hexagonal Ba1 Cd1 F1 P1 [P6_3mc, #186] by HSE06 → calculated minimum direct band gap 1.87 eV